First-principles data

When H at an interstitial site (H_i) in orthorhombic LaO3Sc (space group Pnma) (in the growth that favours it most) is calculated with r2SCAN with HSE06 band edges, the formation energy (charge +1, Fermi level at VBM) is -1.57 eV and the formation energy (charge -1, Fermi level at VBM) is 6.31 eV.